α-Al2O3, Pd on the Al site, charge 0, spin 1/2, about C1 symmetry, nucleus: O with 3 Al at 1.82 to 1.96 Å and 1 Pd at 2.14 Å, 2.14 Å from the atom with the most spin | HSE | isotropic ¹⁷O hyperfine coupling a: -75.3 MHz | axial ¹⁷O hyperfine coupling b (A∥ = a + 2b): -25.6 MHz | quadrupole coupling eQVzz/h of ¹⁷O: 2.32 MHz | field-gradient asymmetry η: 0.41 | net spin on the atom (in its Voronoi cell): 0.144 electrons | net s spin on the atom (in its PAW sphere): 0.009 electrons
monoclinic HfO2, Nb–vacancy defect pair (Nb_Hf–V_O), charge -3, spin 1, on the O site with 3 Hf at a mean 2.08 Å, about C1 symmetry, nucleus: O with 2 Hf at 1.99 to 2.06 Å and 1 Nb at 2.10 Å, 2.1 Å from the atom with the most spin | HSE (remark: the ground state is unsure) | isotropic ¹⁷O hyperfine coupling a: 3.28 MHz | axial ¹⁷O hyperfine coupling b (A∥ = a + 2b): 1.49 MHz | quadrupole coupling eQVzz/h of ¹⁷O: -1.22 MHz | field-gradient asymmetry η: 0.38 | net spin on the atom (in its Voronoi cell): 0.083 electrons | net s spin on the atom (in its PAW sphere): -0.001 electrons
monoclinic ZrO2 in P21/c, C–F defect pair (C_O–F_O), charge 0, spin 1/2, on the O site with 4 Zr at a mean 2.21 Å and the O site with 3 Zr at a mean 2.09 Å, about C1 symmetry, nucleus: O with 4 Zr at 2.15 to 2.30 Å, 2.59 Å from the atom with the most spin | DD-PBE0 on HSE06 geometries (remark: this charge is never the stable one) | isotropic ¹⁷O hyperfine coupling a: -21.5 MHz | axial ¹⁷O hyperfine coupling b (A∥ = a + 2b): -9.63 MHz | quadrupole coupling eQVzz/h of ¹⁷O: -1.08 MHz | net spin on the atom (in its Voronoi cell): 0.062 electrons